At the PBEsol level, the band of the O-H stretch of weakly hydrogen-bonded OH bonded to Si (the higher in wavenumber of 2 such; one mode per cell) at the reacting site before the step O-HfBr3* + H → O-HfBr2* + HBr (earlier: HfBr4 binds at O-H and loses Br as HBr) on α-cristobalite SiO2(101) with 4.9 single silanols per nm² (1.6 nm² cell) (remark: not checked against measurements; rough, from few k-points) shows a per-cell infrared absorption intensity summed over x and y in the surface plane of 300 km/mol.